First-principles data

Cr5O12 (Pbcn), element: Li; r2SCAN+U; computed bandgap of the Li-filled structure: 0.58 eV
chalcopyrite zinc silicon nitride; r2SCANh; computed Eg^dir: 4.72 eV; ρ: 4.96 g cm⁻³; energy relative to the most stable decomposition products: 8 meV per atom
Li3AlH6 (Pnn2); DFT-r2SCAN; ρ: 1.05 g cm⁻³; energy relative to the most stable decomposition products: 14 meV per atom; cohesive energy Ec: 2.56 eV atom⁻¹ [observed: Li3AlH6 (R-3): density = 1.02 g/cm³]
LuOs2IrB2 (Cmmm), nonmagnetic calculation; DFT-r2SCAN; ρ: 16.23 g cm⁻³; cohesive energy Ec: 7.18 eV atom⁻¹; Fermi-level density of states: 0.56 per eV per atom
Na4Ni3InO8 (C2/m); DFT-r2SCAN; largest atom-resolved magnetic moment: 1.25 Bohr magnetons; magnitude of the spin polarisation P at the Fermi energy: 100 %
BaTiWN4 (I-4); DFT-HSE06; computed band gap Eg: 3.0 eV
BiCuSCl2 (Cmcm); vdW-DF3-opt2; ρ: 5.78 g cm⁻³; energy relative to the most stable decomposition products: 9 meV per atom
ScVSi (P-62m); DFT-r2SCAN; volume per atom: 17 A^3/atom
BaPb2TeO6 (C2/m); r2SCANh; computed band gap Eg: 3.2 eV
K2HgS2 (Pbcm); r2SCAN+rVV10; ρ: 3.83 g cm⁻³; energy relative to the most stable decomposition products: -42 meV per atom; cohesive energy Ec: 2.75 eV atom⁻¹
Co2S2BrCl (Pmm2); G0W0@r2SCAN; minimum direct G0W0 band gap (r2SCAN starting point): 0.57 eV; Eg,dir − Eg (G0W0 on r2SCAN): 0.00 eV
cubic K2SnCl6 (Fm-3m); DD-RSH-CAM with spin-orbit coupling; computed band gap Eg: 5.8 eV
Ni2BH (I4/mcm); DFT-r2SCAN; formation energy: -0.1 eV atom⁻¹
KAg4AsO4 (F-43m); DFT-r2SCAN; formation energy: -0.8 eV atom⁻¹
GdO (Fm-3m); DFT-PBE; shear modulus G: 81.4 GPa; Young's modulus of elasticity: 202 GPa
LiCuAl2Se4 (Pc); DD-RSH-CAM with spin-orbit coupling; computed band gap Eg: 3.8 eV
Li5Fe3O8 (F222); r2SCAN+U; largest atom-resolved magnetic moment: 3.95 Bohr magnetons; saturation magnetic polarisation Js: 0.25 T; magnitude of the spin polarisation P at the Fermi energy: 100 %; energy advantage of parallel spin alignment over the best alternative arrangement: -13 meV per magnetic atom
FeCoB (P4/mbm); DFT-PBE; formation energy: -0.3 eV atom⁻¹
LiZr2Tc (Fm-3m); isotropic Eliashberg theory in PBEsol; isotropic Migdal–Eliashberg critical temperature: 2.9 K
Mn2O(SO4) (I41/amd); a study of an altermagnet's splitting in HSE06 (with r2SCAN+U+rVV10's k-mesh correction) (remark: from a coarse k-mesh); average altermagnetic spin splitting (HSE06): 0.063 eV
TiPtAl (P63/mmc); DFT-r2SCAN; formation energy: -1.0 eV atom⁻¹
Y2Hf4O11 (P1); DFT-PBE; magnetic moment per atom: 0.0 μ_B/atom
MgHf2TaN5 (Cm); r2SCAN+rVV10; volume per atom: 13 A^3/atom
hafnium oxide (HfO2) (I4/m); DFT-HSE06; computed band gap Eg: 6.3 eV [observed: HfO2 (amorphous): band gap = 5.7 eV (electron energy loss spectroscopy)]
K2Ag2F9 (C2/m); DFT-r2SCAN; ρ: 3.42 g cm⁻³; energy relative to the most stable decomposition products: 69 meV per atom; cohesive energy Ec: 2.91 eV atom⁻¹
vacancy-ordered double perovskite rubidium hexachlorotitanate (Fm-3m); r2SCAN+rVV10; magnetic moment per atom: 0.0 μ_B/atom
cobalt ferrite (CoFe2O4) (Imma); DFT-HSE06; Heyd–Scuseria–Ernzerhof (HSE06) energy gap Eg: 1.79 eV
G-phase V6Ni16Si7; r2SCAN+rVV10 (remark: the magnetic order is undecided); magnetic moment per atom: 0.1 μ_B/atom
nitrogen dioxide (NO2) (P-1); r2SCAN+D4; formation energy: -0.2 eV atom⁻¹
Rb2TlAlH6 (Fm-3m); DFT-r2SCAN; computed band gap Eg: 1.0 eV
CaLaFeO4 (Aem2); r2SCAN+U; magnetic moment per atom: 0.0 μ_B/atom
CsNaV2O6 (P-1); DFT-r2SCAN; magnetic moment per atom: 0.0 μ_B/atom